{"compound": "Li3MgBeAl7Sb4Te8", "space_group": "P1", "method": "r²SCAN+rVV10", "formation energy [eV atom⁻¹]": -0.58}
{"compound": "LiAc2AgO4", "space_group": "P-1", "method": "r2SCAN meta-GGA", "formation energy [eV atom⁻¹]": -2.63}
{"compound": "CaPt17S36", "space_group": "P2/m", "method": "HSE06+D3", "formation energy [eV atom⁻¹]": -0.43}
{"compound": "Lu3TaV7SiO24", "space_group": "P1", "method": "HSE06 hybrid DFT", "formation energy [eV atom⁻¹]": -2.80}
{"compound": "Zn7Mo16TcO56", "space_group": "P1", "method": "r2SCAN meta-GGA", "formation energy [eV atom⁻¹]": -1.94}
{"compound": "Ti13W2O32", "space_group": "Fmmm", "method": "r²SCAN+rVV10", "formation energy [eV atom⁻¹]": -3.18}
{"compound": "Ba2Ca2Sn3O10", "space_group": "Cmce", "method": "r²SCAN+rVV10", "formation energy [eV atom⁻¹]": -2.61}
{"compound": "Y3O3(BO3)", "space_group": "Cmc21", "method": "r2SCAN meta-GGA", "formation energy [eV atom⁻¹]": -3.52}
{"compound": "Ba7MgIr8F48", "space_group": "P1", "method": "r2SCAN meta-GGA", "formation energy [eV atom⁻¹]": -2.67}
{"compound": "PbVO3Cl", "space_group": "Pnma", "method": "r²SCAN+rVV10", "formation energy [eV atom⁻¹]": -2.14}
{"compound": "VS2", "space_group": "P63/mmc", "method": "r²SCAN+rVV10", "formation energy [eV atom⁻¹]": -1.04}
{"compound": "Na2MgSi", "space_group": "P63/mmc", "method": "r2SCAN meta-GGA", "formation energy [eV atom⁻¹]": -0.09}
{"compound": "Hf15Ti47CuSi", "space_group": "Pm", "method": "r2SCAN meta-GGA", "formation energy [eV atom⁻¹]": 0.02}
{"compound": "SrMgHgAs2", "space_group": "P3m1", "method": "r2SCAN meta-GGA", "formation energy [eV atom⁻¹]": -0.86}
{"compound": "TiTa2O7", "space_group": "Ima2", "method": "r2SCAN meta-GGA", "formation energy [eV atom⁻¹]": -3.12}
{"compound": "Na3TaP2", "space_group": "Ibam", "method": "r²SCAN+rVV10", "formation energy [eV atom⁻¹]": -0.50}
{"compound": "CsK7", "space_group": "Fm-3m", "method": "r2SCAN meta-GGA", "formation energy [eV atom⁻¹]": 0.01}
{"compound": "CaMg2MoO6", "space_group": "R3", "method": "r2SCAN meta-GGA", "formation energy [eV atom⁻¹]": -2.73}
{"compound": "CsTaNiAs2", "space_group": "I-4m2", "method": "r²SCAN+rVV10", "formation energy [eV atom⁻¹]": -0.58}
{"compound": "Rh2GaAs", "space_group": "Pmn21", "method": "r²SCAN+rVV10", "formation energy [eV atom⁻¹]": -0.58}
{"compound": "Li3Zn2SbO6", "space_group": "C2/m", "method": "r²SCAN+rVV10", "formation energy [eV atom⁻¹]": -1.93}
{"compound": "La2Hf3Te2", "space_group": "I4/mmm", "method": "r2SCAN meta-GGA", "formation energy [eV atom⁻¹]": -0.92}
{"compound": "Rb2PtP2", "space_group": "Cmcm", "method": "r²SCAN+rVV10", "formation energy [eV atom⁻¹]": -0.63}
{"compound": "LiCaYMg3N4", "space_group": "Pc", "method": "r2SCAN meta-GGA", "formation energy [eV atom⁻¹]": -1.08}
{"compound": "TiNi14Si", "space_group": "C2/m", "method": "r2SCAN meta-GGA", "formation energy [eV atom⁻¹]": -0.17}
{"compound": "LiInSiO4 olivine", "method": "HSE06 hybrid DFT", "formation energy [eV atom⁻¹]": -2.35}
{"compound": "LaBe12Si", "space_group": "C2/m", "method": "r2SCAN meta-GGA", "formation energy [eV atom⁻¹]": -0.12}
{"compound": "LiMgB3C3", "space_group": "R-3c", "method": "r2SCAN meta-GGA", "formation energy [eV atom⁻¹]": -0.26}
{"compound": "LaAsS", "space_group": "Pnma", "method": "r²SCANh", "formation energy [eV atom⁻¹]": -1.96}
{"compound": "PbVO4", "space_group": "Pnnm", "method": "r²SCAN+U", "formation energy [eV atom⁻¹]": -1.87}
{"compound": "PdSi9", "space_group": "P-3m1", "method": "r2SCAN meta-GGA", "formation energy [eV atom⁻¹]": -0.08}
{"compound": "Sr3AlHfTaO9", "space_group": "P3m1", "method": "r2SCAN meta-GGA", "formation energy [eV atom⁻¹]": -3.44}